Calculated properties

crystal  space group  method  result
LiSrBi  No. 62  G0W0 from r2SCAN  p-type Fermi surface complexity factor Nv*K* from G0W0 1.0; single-shot GW effective mass of holes in the lightest direction 0.12 m_0; hole mass mh at the G_0W_0 level (max. over directions) 0.44 m_0; assured p-type complexity factor calculated with G0W0 1.0; assured m*_DOS,h (G₀W₀) 0.21 m_0
Sr3Ga3SbSi2O14  No. 150  G0W0 from r2SCAN  p-type Fermi surface complexity factor Nv*K* from G0W0 2.3; single-shot GW effective mass of holes in the lightest direction 7.75 m_0; hole mass mh at the G_0W_0 level (max. over directions) 10.21 m_0; assured p-type complexity factor calculated with G0W0 1.8; assured m*_DOS,h (G₀W₀) 9.07 m_0
chalcopyrite AgInS2  -  G0W0 from r2SCAN  p-type Fermi surface complexity factor Nv*K* from G0W0 1.0; single-shot GW effective mass of holes in the lightest direction 0.49 m_0; hole mass mh at the G_0W_0 level (max. over directions) 0.94 m_0; assured p-type complexity factor calculated with G0W0 1.0; assured m*_DOS,h (G₀W₀) 0.72 m_0
AgCdInS3  No. 8  G0W0 from r2SCAN  p-type Fermi surface complexity factor Nv*K* from G0W0 5.6; single-shot GW effective mass of holes in the lightest direction 0.33 m_0; assured p-type complexity factor calculated with G0W0 4.3; assured m*_DOS,h (G₀W₀) 2.29 m_0
tetragonal SrHfO3  I4/mcm  G0W0 from r2SCAN  p-type Fermi surface complexity factor Nv*K* from G0W0 5.3; single-shot GW effective mass of holes in the lightest direction 1.42 m_0; hole mass mh at the G_0W_0 level (max. over directions) 2.44 m_0; assured p-type complexity factor calculated with G0W0 2.0; assured m*_DOS,h (G₀W₀) 2.96 m_0
kesterite Ag2ZnGeS4  -  G0W0 from r2SCAN  p-type Fermi surface complexity factor Nv*K* from G0W0 1.2; single-shot GW effective mass of holes in the lightest direction 0.68 m_0; hole mass mh at the G_0W_0 level (max. over directions) 1.14 m_0; assured p-type complexity factor calculated with G0W0 1.2; assured m*_DOS,h (G₀W₀) 1.06 m_0
Bi2TiO5  No. 36  G0W0 from r2SCAN  p-type Fermi surface complexity factor Nv*K* from G0W0 1.0; single-shot GW effective mass of holes in the lightest direction 1.09 m_0; hole mass mh at the G_0W_0 level (max. over directions) 6.99 m_0; assured p-type complexity factor calculated with G0W0 1.0; assured m*_DOS,h (G₀W₀) 1.74 m_0